Calculated properties

| compound | symmetry | case | theory | remark | formation enthalpy [eV atom⁻¹] |
|---|---|---|---|---|---|
| hafnium aluminum oxide (Hf2AlO) | P63/mmc | - | HSE | - | -1.34 |
| Sc2CrMnCSi2 | Cm | Cm configuration, 33% heteroatomic pairs | r²SCAN | doubtful | -0.60 |
| La9Rh2Sn3 | P-3m1 | - | mBEEF | doubtful: it includes the strain energy of another functional's geometry | -0.63 |
| Fe4As3PSe4 | P1 | P1 order with 40% unlike pairs | MACE-MPA-0 (machine-learned potential) | - | -0.33 |
| Pb2Cd2S3Se | P4/mmm | - | MACE-MPA-0 (machine-learned potential) | - | -0.46 |
| TaRe2Se4Te2 | P3m1 | - | vdW-DF | doubtful: it includes the strain energy of another functional's geometry | -0.02 |
| ordered Hg0.5Cd0.5S0.5Te0.5 | R3m | - | optB88-vdW | - | -0.31 |
| Zr3Co2Ga3 | P-62m | - | r²SCAN | - | -0.51 |
| hafnium aluminum carbide (Hf2Al2C3) | C2/m | - | GGA-PBEsol | - | -0.41 |
| MnPb3S2Te2 | R-3m | - | HSE | doubtful: it includes the strain energy of another functional's geometry | -0.54 |
| Y-Mn-Sn compound YMn2Sn2 | I4/mmm | - | GGA-PBEsol | not the ground state | -0.16 |
| Fe-Co-Pt-Ni compound Fe2Co3PtNi2 | Pmm2 | - | r²SCAN | - | -0.12 |